{"compound": "a shorted capacitor of wurtzite Al0.67Sc0.33N (0001) between N-ended HfN(111) electrodes", "system": "8 cation planes thick, ordered alloy with zigzag chains of the rarer cation, rock-salt HfN strained to fit the film, abrupt single-domain model, at the interface that the polarization points away from", "method": "r²SCAN+rVV10", "remark": "not checked against measurements; an electrode reconstructed", "number of contacts per unit area between film Sc and electrode Hf atoms [per nm²]": 7.2, "minimum distance between Sc in the film and Hf in the electrode [Å]": 3.32, "interatomic distance averaged over Sc(film)···Hf(electrode) contacts [Å]": 3.32}